Calculated properties

1. Ba2YGaTe5 (space group #36), hydrogen interstitial (H_i): the study of a defect (r²SCAN+rVV10, against HSE06's band edges) defect formation energy at mid-gap under the most favorable growth conditions 1.39 eV, defect formation energy of interstitial hydrogen in the +1 charge state for E_F at the top of the valence band 0.84 eV
2. V8Al4C3N(10-10) surface (space group #164): r2SCAN surface energy σ 2.6 J/m²
3. HfZrO2 (space group P-6), (10-12) surface: r2SCAN surface energy σ 1.7 J/m²
4. NpOSe (space group #129), face: (2 1 2): r2SCAN surface energy weighted by Wulff facet area fractions 0.59 J/m², percentage area of the main crystallographic form in the equilibrium habit 64 %, equilibrium crystal shape (ECS) elongation 1
5. Cd2SnF6 (space group #162): r²SCAN+rVV10 conduction-band density of states effective mass 0.64 mₑ, smallest principal value of the conduction-band effective mass tensor 0.58 mₑ, heaviest principal electron mass 0.69 mₑ, interband spacing to the next-higher band at the electron band edge 3.31 eV, hole density-of-states effective mass 1.95 mₑ, hole effective mass in the lightest direction 1.20 mₑ
6. Si: the Si(001) surface with 1 Cl, 1 Ge and 3 Si added, structure 88eeab: r2SCAN E_rel (start = 0) -0.09 eV
7. SiC: 4H-SiC with 2 N and 1 O added, and 1 C and 1 Si removed, in charge state −1, structure fff7bb: PBEsol E_rel (start = 0) -4.20 eV
8. Ca4ZnO5 (space group #87): a learned potential, which relaxed it where DFT didn't volume of the structure optimised with an ML potential alone 12.88 Å^3/atom, ML-potential formation energy at its own relaxed geometry -2.932 eV/atom, energy above the hull after geometry optimization with a machine-learning force field alone 65 meV per atom
9. Ca2Ir2I (space group #187): r2SCAN (remark: the magnetic order is undecided) highest magnetic moment on any atom 0.56 μ_B, magnetisation μ_0M 0.10 T, modulus of the electron spin polarization P(E_F) 28 %, ferromagnetic stabilization energy relative to the lowest competing magnetic order 0.9 meV per magnetic atom
10. Pb2LaF7 (space group I4/m), no spin: r2SCAN calculated density 7.33 g/cm^3
11. NiBi3(1 0 1) surface (space group #62), no spin: r²SCAN+rVV10 surface energy σ 0.3 J/m²
12. OsGa2 (space group Fddd): r²SCAN+rVV10 formation enthalpy -0.2 eV/atom
13. ThOs2B2 (space group #70): r2SCAN calculated density 13.89 g/cm^3, energy relative to competing phases -94 meV per atom, atomisation energy per atom 7.44 eV/atom, density of states at the Fermi level 0.27 per eV per atom
14. H|Si1Ge1|H with 19×10¹² holes per cm²: r2SCAN Stark shift ΔE_g -64 meV, gate bias (V_G) -1.71 V, CET 1.77 nm
15. ordered Mg0.25Zn1.75CO4 (space group #6): HSE06 theoretical E_g^dir 5.17 eV
16. AcRh(1 1 0) surface (space group #221): r²SCAN+rVV10 vacuum work function 2.8 eV